| Compound | System | Functional | Remark | ¹⁷O C_Q [MHz] |
|---|---|---|---|---|
| InGaZnO4 (amorphous, low density, 5.24 g/cm³) | O atom (bonded to 2 In, 1 Ga and 1 Zn; 3.44 Å from the defect) at interstitial H (charge -1; as H on metal; nearest metals Zn at 1.8 Å, In at 1.9 Å, In at 2.8 Å, Ga at 2.8 Å and In at 3.1 Å) | HSE06 on r²SCAN geometries | such values missed their lab check; a learned potential made the glass; usually not the lowest form at this charge; the sign means little, as η is near 1 | -2.41 |